First-principles data

pentavanadium trisilicide on a silicon(110) substrate, with segregated In by r2SCAN => interfacial energy γ 1.68 J m-2